crystal  symmetry  system  method  remark  substitution energy [eV]
tungsten molybdenum selenide (WMoSe₄)  P6̄m2  Re on the Mo site (Re(Mo)), 1-in-4 replacement  PET-OMat-S+D3(BJ) (machine-learned potential)  -  1.3
hafnium vanadium titanium silicide (Hf₂VTiSi₄)  Pm  W on the vanadium site (W(V)), 1-in-4 replacement  DFT (PBEsol)  -  0.7
2H-WS₂  -  Cl on the S site (Cl(S)), (0001)-oriented, in-plane biaxial strain of +2%, 1 of 16 sites doped  DFT (r2SCAN)  doubtful: it includes the strain energy of another functional's geometry  1.6
indium gallium aluminum nitride (InGa₂Al₃N₆)  P3m1  Zn on the Al site (Zn(Al)) (site 1 of 3), 1-in-9 replacement  SevenNet-0+D3(BJ) (machine-learned potential)  -  3.6
titanium oxide (TiO₂)  C222₁  F on the O site (F(O)) (site 3 of 3), 1-in-24 replacement  DFT (r2SCAN)  doubtful: it includes the strain energy of another functional's geometry  0.7
cobalt iridium silicide (Co₃IrSi₄)  R3  Ga on the Si site (Ga(Si)) (next to 6 Co, 1 Ir and 6 Si), 1-in-16 replacement  DFT (r2SCAN)  doubtful: it includes the strain energy of another functional's geometry  0.4
Sc-Li-Sn compound ScLiSn  F4̄3m  Pb on the Li site (Pb(Li)), 1-in-8 replacement  PET-OMAD-S (machine-learned potential)  -  1.2
Ba₃SrH₆N₂Se₁₂  P6̄  S on the Se site (S(Se)) (2-fold site), 1-in-12 replacement  PET-OMat-S+D3(BJ) (machine-learned potential)  -  -0.4
TaNbO5  Pmc21  F substituting for O (next to 1 Nb and 2 Ta), 1 in 20  SevenNet-0 (machine-learned potential)  -  -0.4
LiSbSn₂O₆  R3  Nb on the Sn site (Nb(Sn)) (site 1 of 2), 1-in-6 replacement  PET-OMat-S (machine-learned potential)  -  -2.4
Ba₃Sr₃P₄O₁₆  C2/m  Cl on the O site (Cl(O)) (site 1 of 6), 1-in-16 replacement  DFT-LDA  doubtful: it includes the strain energy of another functional's geometry  5.4
HfZr2CN2  P-3m1  P substituting for C, 1 in 4  MACE-MPA-0 (machine-learned potential)  -  0.9
alpha-PbF2  Pnma  Bi substituting for Pb, 1 in 8  PET-OMat-S (machine-learned potential)  -  1.9
SiGeC₂  P4̄m2  N on the C site (N(C)) (next to 4 Si), 1-in-16 replacement  DFT (r2SCAN)  -  0.1
Li₆Cl₅Br  P2/m  Te on the Cl site (Te(Cl)) (site 2 of 3), 1-in-10 replacement  DFT (PBE)  doubtful: it includes the strain energy of another functional's geometry  3.9
cobalt nickel silicide (Co₃NiSi₈)  Pm3̄m  Ru on the Ni site (Ru(Ni)), 1-in-4 replacement  DFT (PBE)  doubtful  0.7
Cu-Al compound CuAl₄  I4/mmm  Fe on the Cu site (Fe(Cu)), 1-in-5 replacement  MACE-MPA-0 (machine-learned potential)  -  -0.5
hafnium carbide (Hf₈C₅)  R3̄m  Zr on the Hf site (Zr(Hf)) (3-fold site), 1-in-16 replacement  DFT (r2SCAN)  -  0.0
yttrium aluminum silicide (Y₂AlSi₂)  C2/m  As on the Si site (As(Si)), 1-in-14 replacement  r²SCAN+SOC  doubtful: it includes the strain energy of another functional's geometry  -0.9
barium calcium titanium oxide (BaCaTi₂O₆)  Amm2  Sr on the Ba site (Sr(Ba)), 1-in-4 replacement  PET-OMat-S (machine-learned potential)  -  -0.3
Si2N2O  Cmc21  Ge substituting for Si, 1 in 12  DFT (PBEsol)  -  2.8
zinc-blende InSb  F-43m  Sn substituting for In, 1 in 16  MACE-MPA-0+D3(BJ) (machine-learned potential)  -  0.5
TaWS2Se2  P3m1  Br substituting for Se (next to 3 W), 1 in 8  PET-OMat-S (machine-learned potential)  doubtful: it includes the strain energy of another functional's geometry  1.1
tantalum silicide (Ta₂Si)  I4/mcm  Ge on the Si site (Ge(Si)), 1-in-8 replacement  DFT (PBE)  -  0.9
TaVC  P3m1  N substituting for C, 1 in 9  DFT (PBE)  -  -1.1
lithium hydride (LiH)  R3̄m  Mn on the Li site (Mn(Li)), (111)-oriented, in-plane biaxial strain of -2.4%, 1 of 16 sites doped  DFT (r2SCAN)  doubtful: it includes the strain energy of another functional's geometry  1.9
vanadium niobium selenide (VNbSe₄)  P6̄m2  Ge on the Nb site (Ge(Nb)), 1-in-4 replacement  SevenNet-0 (machine-learned potential)  doubtful: it includes the strain energy of another functional's geometry  2.4
aluminum gallium oxide (Al₃GaO₆)  R3  Zn on the Al site (Zn(Al)) (site 2 of 3), 1-in-12 replacement  RPBE+D3  doubtful: it includes the strain energy of another functional's geometry  5.6
Bi₂Sb₂STe₅  Cm  Ge on the Sb site (Ge(Sb)) (site 1 of 2), 1-in-6 replacement  MACE-MPA-0+D3(BJ) (machine-learned potential)  -  0.2
Ti₃SeS₂  Cm  Hf on the Ti site (Hf(Ti)) (next to 3 S and 3 Se), 1-in-18 replacement  DFT (PBEsol)  -  0.2
B20 CoSi  P213  As substituting for Si, 1 in 16  MS2  doubtful: it includes the strain energy of another functional's geometry  1.1
ScTaO4  I-4m2  N substituting for O (next to 1 Sc and 2 Ta), 1 in 20  DFT (PBEsol)  -  5.1